Simulation summary

At the r²SCAN level, HfTa₂C₃ [Immm] shows a density of 13.87 g/cm³, an energy above competing phases of 4 meV/atom, a cohesive energy of 8.37 eV/atom and a states at Fermi level of 0.26 per eV per atom.